Simulation summary

Calculations on a substitutional Zr impurity at the Ta site (site 2 of 2) in tetragonal Ti$_{3}$Ta$_{2}$NbRu$_{6}$ in P4mm (sublattice concentration 1/4) with DFT (PBEsol) yield an electronic density of states near the Fermi level (within about 0.4 eV) of 0.944 states/eV per atom.
Calculations on As substituting for Ta in D022 TaPd3 in I4/mmm (1 in 9) with DFT (PBEsol) yield an electronic density of states near the Fermi level (within about 0.4 eV) of 0.414 states/eV per atom.
Calculations on a substitutional Pb impurity at the Ga site (site 1 of 8) in monoclinic ordered GaTe$_{0.125}$Se$_{0.625}$S$_{0.25}$ in Pm (sublattice concentration 1/32) with MACE-MPA-0+D3(BJ) (machine-learned potential) yield a substitution energy E$_{sub}$ of 1.3 eV.
Calculations on the (10-11) surface of rhombohedral Sc$_{4}$Ir$_{2}$Pt in R-3m (t$_{film}$ = 11.5 Å) with r2SCAN-L (remark: doubtful: it includes the strain energy of another functional's geometry) yield a γ$_{surf}$ of 1.7 J/m^2.
Calculations on monoclinic ordered CdSn$_{0.75}$Ge$_{0.25}$As$_{2}$ in C2 with PET-MAD-S 1.6 (machine-learned potential) yield an E$_{f}$ of -0.2 eV per atom.
With MGGAC, we obtain for a substitutional Cd impurity at the Si site in FeB-type titanium monosilicide in Pnma (sublattice concentration 1/16) an electronic density of states near the Fermi level (within about 0.4 eV) of 0.436 states/eV per atom.
With vdW-DF-C09, we obtain for a substitutional Hf impurity at the Ga site (site 2 of 2) in gamma-gallium(II) selenide (sublattice concentration 1/14) (remark: doubtful: it includes the strain energy of another functional's geometry) a substitution energy E$_{sub}$ of 1.0 eV.
With AM05, we obtain for neutral Ir on the Cu site in orthorhombic IrNiCu$_{2}$Al$_{4}$ in Cmm2 (32-atom simulation cell) an electronic density of states near the Fermi level (within about 0.4 eV) of 0.223 states/eV per atom.